{"compound": "bare Co(0001) slab", "system": "O atom (bonded to H and C, and to Co of the surface) of intact adsorbed iPrOH, coverage 1.19 × 10¹⁴ cm⁻²", "method": "r2SCAN ΔSCF on r2SCAN+rVV10 geometries", "remark": "not checked against measurements; the hole is probably overscreened in this small cell", "core-level O 1s binding-energy shift (relative to O bonded to H and C in gaseous iPrOH, after adding the adsorbate-free surface's work function) [eV]": -0.93, "final-state (screening) part of the O 1s shift (relative to O bonded to H and C in gaseous iPrOH, after adding the adsorbate-free surface's work function) [eV]": -3.21}
{"compound": "transition structure for RuH(O)3(OH) formation by gas-phase addition of H2 to RuO4", "system": "reaction path with spin multiplicity 1", "method": "ωB97X-D3(BJ)", "H···H distance (breaking bond) [Å]": 1.00, "Mayer BO (H-H, breaking)": 0.41, "incipient Ru–H bond distance [Å]": 1.94, "Mayer's bond order for the nascent ruthenium-hydrogen bond": 0.45, "incipient H–O bond distance [Å]": 1.27, "Mayer's bond order for the nascent hydrogen-oxygen bond": 0.33}